HfF4(100) with a single extra HfF4 formula unit, reaction Hf* + F* + HI(g) → HfI* + HF(g) at the added Hf atom (originally bonded to 6 F), simulation cell with a 1.52 nm² cross-section parallel to the surface by RPBE//r2SCAN+rVV10 (remark: not checked against measurements) => reaction energy of the ligand's uptake 0.46 eV
a-AlF3, reaction Al(C2H5)2* + F* + C2H6(g) → Al(C2H5)3* + HF(g) at a top Al atom (originally bonded to 5 F), simulation cell with a 1.39 nm² cross-section parallel to the surface by rev-vdW-DF2//r2SCAN+rVV10 (remark: not checked against measurements; a state may be metastable; one site of one small amorphous model) => reaction energy of the ligand's uptake 3.06 eV
(-111) surface of β-ZrF4, reaction ZrCl* + F* + HCl(g) → ZrCl2* + HF(g) at a top Zr atom (originally bonded to 6 F), simulation cell with a 1.80 nm² cross-section parallel to the surface by rev-vdW-DF2//r2SCAN+rVV10 (remark: not checked against measurements) => reaction energy of the ligand's uptake 0.52 eV
fluorine-terminated m-HfO2(-111) with a F surface density of 18.3 nm⁻², reaction Hf* + F* + HBr(g) → HfBr* + HF(g) at a top Hf atom (originally bonded to already come out onto the surface, 6.3 Å from its site, and has 6 F), restructured surface, 1.31 nm² supercell by rev-vdW-DF2//r2SCAN+rVV10 (remark: not checked against measurements; the surface has many rebuilt forms, and lower ones may exist; the surface is metastable, as it has a lower form) => reaction energy of the ligand's uptake 0.00 eV
CuI(110), reaction Cu* + I* + HNMe2(g) → Cu(NMe2)* + HI(g) at a top Cu atom (originally bonded to 3 I), 1.52 nm² cell by rev-vdW-DF2//r2SCAN+rVV10 (remark: not checked against measurements; includes a rearrangement of the surface) => reaction energy of the ligand's uptake 1.32 eV
fluorinated beta-Ga2O3(010), 11.6 F/nm², reaction Ga(dmae)* + F* + Hdmae(g) → Ga(dmae)2* + HF(g) (dmae = 2-dimethylaminoethoxide) at a top Ga atom (originally bonded to 3 F and 2 O), simulation cell with a 1.37 nm² cross-section parallel to the surface by HSE06-D3(BJ)//r2SCAN+rVV10 (remark: not checked against measurements; a state may be metastable; the surface is metastable, as it has a lower form) => reaction energy of the ligand's uptake -0.67 eV
fluorinated α-phase Al2O3(0001) with 15.3 F per square nanometre, reaction Al* + F* + SiH4(g) → AlH* + SiH3F(g) at a top Al atom (originally bonded to 3 O and 3 F), simulation cell with a 1.37 nm² cross-section parallel to the surface by rev-vdW-DF2//r2SCAN+rVV10 (remark: not checked against measurements) => reaction energy of the ligand's uptake 0.89 eV
CaF2 (111) surface, reaction CaCl* + F* + HCl(g) → CaCl2* + HF(g) at a top Ca atom (originally bonded to 7 F), simulation cell with a 1.52 nm² cross-section parallel to the surface by ωB97M-V//r2SCAN+rVV10 (remark: not checked against measurements) => reaction energy of the ligand's uptake -0.12 eV
β-ZrF4(100), reaction Zr(acac)3* + F* + Hacac(g) → Zr(acac)4* + HF(g) at a top Zr atom (originally bonded to 6 F), 1.54 nm² cell by r2SCAN+rVV10 (remark: not checked against measurements; a state may be metastable; crowded by its periodic images) => reaction energy of the ligand's uptake 0.79 eV
fluorinated bixbyite In2O3(111) with 3.4 F/nm², reaction In(CH3)2* + F* + CH4(g) → In(CH3)3* + HF(g) at a top In atom (originally bonded to 3 O and 3 F), simulation cell with a 1.78 nm² cross-section parallel to the surface by HSE06-D3(BJ)//r2SCAN+rVV10 (remark: not checked against measurements; a state may be metastable) => reaction energy of the ligand's uptake 2.18 eV
fluorinated wurtzite ZnO(10-10) with 11.9 F/nm², reaction Zn(CH3COO)* + F* + CH3COOH(g) → Zn(CH3COO)2* + HF(g) at a top Zn atom (originally bonded to 4 F and 1 O), simulation cell with a 1.34 nm² cross-section parallel to the surface by RPBE//r2SCAN+rVV10 (remark: not checked against measurements; the surface is metastable, as it has a lower form) => reaction energy of the ligand's uptake -0.29 eV
NiCl2 (10-14) surface, reaction Ni* + pyridine(g) → Ni(py)* (py = pyridine) at a top Ni atom (originally bonded to 5 Cl), simulation cell with a 1.44 nm² cross-section parallel to the surface by r2SCAN+rVV10 (remark: not checked against measurements) => reaction energy of the ligand's uptake -1.44 eV
a-GaF3, reaction Ga* + F* + SiCl4(g) → GaCl* + SiFCl3(g) at a top Ga atom (originally bonded to 5 F), simulation cell with a 1.39 nm² cross-section parallel to the surface by HSE06-D3(BJ)//r2SCAN+rVV10 (remark: not checked against measurements; one site of one small amorphous model) => reaction energy of the ligand's uptake -0.89 eV
unmodified (-111) face of monoclinic-phase ZrO2, reaction Zr(CH3COO)* + CH3COOH(g) → Zr(CH3COO)2* + H* (on O) at a top Zr atom (originally bonded to 6 O), simulation cell with a 1.33 nm² cross-section parallel to the surface by HSE06-D3(BJ)//r2SCAN+rVV10 (remark: not checked against measurements; a state may be metastable) => reaction energy of the ligand's uptake -1.94 eV
rutile-structured SnO2(110) after surface fluorination to 9.3 F/nm², reaction SnCl3* + F* + SiCl4(g) → SnCl4* + SiFCl3(g) at a top Sn atom (originally bonded to 5 O and 1 F), simulation cell with a 1.29 nm² cross-section parallel to the surface by r2SCAN+rVV10 (remark: not checked against measurements; a state may be metastable; sensitive to the slab's thickness; the last uptake includes an O atom's return to its site) => reaction energy of the ligand's uptake 0.18 eV
(111)-oriented bixbyite Y2O3 with a clean surface, reaction Y(acac)* + Hacac(g) → Y(acac)2* + H* (on O) at a top Y atom (originally bonded to 5 O), simulation cell with a 1.94 nm² cross-section parallel to the surface by RPBE//r2SCAN+rVV10 (remark: not checked against measurements; a state may be metastable) => reaction energy of the ligand's uptake -0.62 eV